Simulation summary

Crystal, Space group, Theory, Mean atomic volume [Å³/atom]
La2Ir3CuTl4, P-4m2, HSE06, 23